DFT results

According to r²SCAN+rVV10, C16H17CuNO4S [P-1] has an electrons per atom (filled shells, N 2p) of 3.6, a band centre from the valence band top (filled shells, N 2p) of -4.65 eV, an electrons per atom (filled shells, H 1s) of 0.7, a band centre from the valence band top (filled shells, H 1s) of -5.87 eV, an electrons per atom (filled shells, Cu 3d) of 9.2 and a band centre from the valence band top (filled shells, Cu 3d) of -2.28 eV. According to r²SCAN+rVV10, monoclinic Rb₄Zr₆BCl₁₈ [C2/m] has an energy above hull of 12 meV/atom, a cohesive energy of 4.58 eV/atom and a density of 3.25 g/cm³. At the DFT-r2SCAN level, monoclinic Tl₂TaF₇ [C2/c] shows a formation energy of -2.96 eV/atom. At the DFT-r2SCAN level, LiLa2Pt4Ge3 [P-4m2] shows a states at Fermi level with spin-orbit coupling of 0.49 per eV per atom. According to DFT-r2SCAN, tetragonal Mg₆AuSn [P4/mmm] has a wavelength (dip in reflectance) of 570 nm and a reflectance (dip in reflectance) of 71 %. According to DFT-r2SCAN, monoclinic Ti₄W₂C₃P₃ [C2/c] has an electrons per atom (filled shells, P 3p) of 3.7 and a band centre from the Fermi level (filled shells, P 3p) of -4.13 eV. At the DFT-r2SCAN level, Ca4YAg5 [P4/mmm] shows a unscreened plasma energy of free electrons of 5.34 eV, a least unscreened plasma energy over polarisations of 4.87 eV, a lowest plasmon of 10.23 eV, a plasmonic quality −ε1/ε2 at 633 nm of 0.81, a sunlight absorbed by an opaque piece of 31 % and a daylight through a 10 nm film of 52 %. At the DFT-r2SCAN level, monoclinic Ti₄SnBi [C2/m] shows a resistivity times mean free path along worst axis of 29.2 ×10⁻¹⁶ Ω m² and a spin polarisation of current of 13 %. At the DFT-r2SCAN level, orthorhombic AuBi [Cmcm] shows an absorption of a small sphere in water (400 to 700 nm) of 13 μm²/μm³ and an absorption of a small sphere in water (700 to 1350 nm) of 3.4 μm²/μm³. At the DFT-r2SCAN level, orthorhombic Sc₂NiIrGa₄ [Amm2] shows a bulk modulus of 126 GPa. According to r²SCAN+U, monoclinic MnSb₂O₆Se [C2/c] has a mean spins with what they induce (Mn) of 5 μB. At the DFT-r2SCAN level, orthorhombic Ca₂PtZn₅ [Cmcm] shows an absorption of a small sphere in water (400 to 700 nm) of 20 μm²/μm³ and an absorption of a small sphere in water (700 to 1350 nm) of 3.5 μm²/μm³.